First-principles data

formula  symmetry  system  functional  remark  result
WNi2Al  Fm-3m  -  DFT (PBE)  -  DOS within ~0.2 eV of E_F 0.676 states/eV per atom; mean carrier speed at the Fermi energy 3.753 10⁵ m/s
TaVO4  Cmmm  -  DFT (PBE)  -  total density of states (TDOS) at E_F 0.475 states/eV per atom; degree of spin polarisation around E_F 95.91 %; maximum atom-resolved spin moment 1.755 μB
monoclinic WMo₃S₃Te₅  Pm, #6  biaxially strained by +0.8% in the (001) plane  HSE06@PBE  -  calculated smallest direct gap 1.387 eV
SnSi3O8  C2  +2% biaxial strain in the (001) plane, other dimensions held  DFT (PBE)  -  electron band mass 0.83 m₀
monoclinic Ga₂AlSb₃  Pm, #6  [001] axis strained by +2%, remaining dimensions unchanged  DFT (PBEsol)  -  calculated smallest direct gap 0.167 eV
monoclinic Nb₂W₂Mo  Cm, #8  biaxially strained by +3% in the (001) plane  DFT (PBEsol)  -  volume 17 Å^3/atom
monoclinic LiAg₂FeF₆  P2₁/c, #14  -  PBE+U  -  magnetic moment per atom 0.5 μB per atom
rhombohedral ordered Sn₀.₂Si₀.₈  R3m, #160  -  DFT (PBEsol)  -  volume 23 Å^3/atom
rhombohedral RuCoSi₄  R3̄m, #166  pressure: 7.5 GPa  r2SCAN meta-GGA  -  DOS within ~0.2 eV of E_F 0.321 states/eV per atom
tetragonal CaMnFeP₂  I4̄m2, #119  biaxially strained by +1% in the (001) plane  PET-OMat-S (machine-learned potential)  -  strain-induced change in total energy 2.374 meV atom⁻¹; average of the two in-plane principal stresses (tension taken as positive) 2.503 GPa
orthorhombic HfCoSi₂  Pmmm, #47  -  PET-OMat-S (machine-learned potential)  -  volume 14 Å^3/atom
orthorhombic Li₂Cu₂NCl  Immm, #71  biaxially strained by +0.5% in the (010) plane  r2SCAN meta-GGA  doubtful  electron band mass 0.68 m₀